With PBEsol, we obtain for a free-standing 2D crystal of W3S4Se2 (+1.2% biaxial strain in its plane) an elastic strain energy of 4.262 meV atom⁻¹ and a mean in-plane 2D stress (positive = tensile) of 1.986 N/m. Calculations on InGaAlP3 [P3m1] (-1% biaxial strain in the (0001) plane) with AM05 yield an elastic strain energy of 2.380 meV atom⁻¹ and a mean in-plane stress (negative in compression) of -1.705 GPa. Calculations on Ir3Ni5Ge2Si6 [Pm] (-2% biaxial strain in the (001) plane) with PET-OMat-S (machine-learned potential) yield an elastic strain energy of 9.113 meV atom⁻¹ and a mean in-plane stress (negative in compression) of -5.479 GPa. Calculations on CaNiGeH [P4/nmm] (+1% biaxial strain in the (100) plane) with PET-OMat-S (machine-learned potential) yield an elastic strain energy of 0.958 meV atom⁻¹ and a mean in-plane stress (negative in compression) of 1.022 GPa. With PBEsol, we obtain for a free-standing 2D crystal of SnO (+3% biaxial strain in its plane) an elastic strain energy of 14.01 meV atom⁻¹ and a mean in-plane 2D stress (positive = tensile) of 1.875 N/m. With PBE, we obtain for Sr2RuNbO6 [P4/mmm] (-4.5% biaxial strain in the (001) plane) an elastic strain energy of 75.39 meV atom⁻¹ and a mean in-plane stress (negative in compression) of -22.65 GPa. With Stillinger-Weber (force field), we obtain for wurtzite GaN [P6_3mc] (+2.4% biaxial strain in the (0001) plane) an elastic strain energy of 16.54 meV atom⁻¹ and a mean in-plane stress (negative in compression) of 9.399 GPa. With MACE-MPA-0 (machine-learned potential), we obtain for L12-ordered PtFe3 (+2.4% biaxial strain in the (001) plane) an elastic strain energy of 1.923 meV atom⁻¹ and a mean in-plane stress (negative in compression) of 0.848 GPa. Calculations on YLaO3 [P-3m1] (+3% biaxial strain in the (0001) plane) with PET-OMat-S (machine-learned potential) yield an elastic strain energy of 18.19 meV atom⁻¹ and a mean in-plane stress (negative in compression) of 6.165 GPa. Calculations on rock-salt SnTe [Fm-3m] (-1% biaxial strain in the (001) plane) with PET-OMat-S (machine-learned potential) yield an elastic strain energy of 2.372 meV atom⁻¹ and a mean in-plane stress (negative in compression) of -1.185 GPa. Calculations on SnTiBa2O6 [Amm2] (+0.8% uniaxial strain along [100]) with rigid-ion Morse (force field) (remark: doubtful) yield an elastic strain energy of 0.473 meV atom⁻¹ and a uniaxial stress (tension positive) of 1.385 GPa. With GFN1-xTB (tight binding), we obtain for a free-standing 2D crystal of TiSe2 (+1.5% biaxial strain in its plane) an elastic strain energy of 2.617 meV atom⁻¹ and a mean in-plane 2D stress (positive = tensile) of 0.547 N/m.